[hybrid DFT (HSE06)] rock-salt sodium bromide (space group #225), biaxially strained by -1% in the (110) plane: theoretical smallest direct gap = 5.278 eV [observed: unstrained NaBr (Fm-3m): band gap = 7.7 eV (single crystal)]